Slack's formula on r2SCAN's elastic constants gives Hf2TaO2N3 [Cmcm, orthorhombic] a lattice thermal conductivity at 300 K from the Slack model of 6.9 W/m·K.

Slack's formula on r2SCAN's elastic constants predicts that Mg3Zn3Mn2Mo7ON14 [P3m1, trigonal] has a lattice thermal conductivity at 300 K from the Slack model of 11.8 W/m·K.

Slack's formula on r2SCAN+rVV10's elastic constants gives AgScS2 [P3m1, trigonal] a lattice thermal conductivity at 300 K from the Slack model of 1.1 W/m·K.

Slack's formula on r2SCAN's elastic constants predicts that orthorhombic CrVO4 [Cmcm] has a lattice thermal conductivity at 300 K from the Slack model of 10.6 W/m·K.